{"formula": "monoclinic ZrO2", "sg": "P21/c", "case": "Si on Zr's site next to a vacancy of O, charge -1, spin 1/2, on the O site with 3 Zr at a mean 2.09 Å, about C1 symmetry, nucleus: Zr with 6 O at 2.03 to 2.20 Å, 3.45 Å from the atom with the most spin", "xc": "HSE06", "remark": "the isotropic part is numerically unsure by about 3 MHz; the isotropic part lacks core polarization", "⁹¹Zr Fermi contact term A_iso [MHz]": -10.3}